DFT results

formula & case & functional & remark & harmonic frequency [cm^-1] \\
\hline
α-cristobalite SiO2(101) with 4.9 single silanols per nm² & band of the antisymmetric Hf-O stretch of OH bonded to Hf (one mode per cell) at the reacting site before the step Hf-O-H* + Zr(NMe2)4 → Hf-O-Zr(NMe2)3* + HNMe2 (earlier: HfCl4 binds at O-H and loses Cl as HCl, then H2O replaces the grafted group's Cl with OH, releasing HCl (three times)), 1.6 nm² cell & rev-vdW-DF2 & such values missed their lab check in r2SCAN+rVV10; less sure, as it couples to atoms that were held & 534 \\